DFT results

With r²SCAN, with a whole hole, we obtain for La5S4Br in R-3m a σ$_{abs}$ at the first S K-edge XAS peak (FCH) of 0.177 Mb, a position of the first S K-edge XANES peak (full core hole) of 2473.28 eV, a first inflection point of the S K-edge with a full core hole of 2470.7 eV and a S K-edge XANES main peak position with a full core hole of 2473.3 eV.